DFT results

Formula; Functional; Remark; Result
the reaction cyclo[CH(O)CHCHCHCH]* → cyclo[CCH(O)CHCHCH]* + H* on Ru(10-15); harmonic transition-state theory on r2SCAN+rVV10//rev-vdW-DF2; the same calculation in rev-vdW-DF2 missed its lab check on barriers; "log₁₀ of the forward rate constant kf (s⁻¹) at 200 °C 9.6; log₁₀ of the forward rate constant kf (s⁻¹) at 300 °C 10.2; log₁₀ of the forward rate constant kf (s⁻¹) at 400 °C 10.6; log₁₀(k_−1/s⁻¹), reverse step, per site with θ = 1 for each reacting adsorbate, T = 300 °C 6.8"
the reaction SiF4* → SiF3* + F* on Mo(110); harmonic transition-state theory on rev-vdW-DF2; "this method missed its lab check on barriers; the saddle is mainly another motion than the bond's breaking"; "log₁₀ of the forward rate constant kf (s⁻¹) at 200 °C 10.4; log₁₀ of the forward rate constant kf (s⁻¹) at 300 °C 10.7; log₁₀ of the forward rate constant kf (s⁻¹) at 400 °C 10.8; log₁₀(k_−1/s⁻¹), reverse step, per site with θ = 1 for each reacting adsorbate, T = 300 °C 2.9; base-10 logarithm of the reactive sticking coefficient at 300 °C -2.5"